DFT results

DFT-PBEsol predicts that LiCaHGeO4 in P21 has an orientationally averaged effective hole mass (harmonic average) of 1.775 mₑ.

DFT-PBEsol predicts that ferroelectric LiTaO3 has a C33 of 275.6 GPa and a C44 of 97.40 GPa. In experiments on it, the C33 is 271 GPa (single crystal) and the C44 is 94 GPa (trigonal, single crystal, constant electric field).

DFT-PBE gives W2MoTaN4 in P3m1 (-2.4% uniaxial strain along [1-100]) a cell volume per atom of 10 Å³ per atom.

DFT-PBEsol gives KRbSn2O3 in R-3m a computed lowest direct bandgap of 1.011 eV.